formula  symmetry  method  result
hexagonal beryllium  P63/mmc, no. 194  DFT (LDA)  resistivity times mean free path, ρλ (along c) 25.60 10⁻¹⁶ Ω m²
rhombohedral Al4C3  R-3m  PBEsol on HSE06 bands with spin–orbit coupling  hole mobility at 300 K (in the basal plane) 28.67 cm²/(V s); hole mobility at 300 K (along c) 10.95 cm²/(V s); hole mobility at 300 K (along the stress) 10.95 cm²/(V s); hole mobility at 300 K (across the stress, on average) 28.67 cm²/(V s)
cubic Y4SeS3  Pm-3m, no. 221  PET-OMAD-S (machine-learned potential)  transverse speed of sound in a polycrystal 2.605 km/s; elastic Debye temperature 315.1 K
CsCl-type RuHf  -  revPBE+SOC  density of states within about 0.2 eV of the Fermi level 0.223 states/eV per atom; mean Fermi velocity 6.678 10⁵ m/s